First-principles data

PBEsol predicts that trigonal Co2AuCu2In [P3m1, No. 156] has a volume of 13.4 Å³/atom.